{"compound": "ScK3Cl6", "space_group": "R-3", "method": "DFT-PBEsol", "volume [Å³/atom]": 29.8}
{"compound": "Ga2AlInTeSe3", "space_group": "Cm", "system": "+1.6% biaxial strain parallel to (100)", "method": "HSE06+D3(BJ)", "volume [Å³/atom]": 26.7}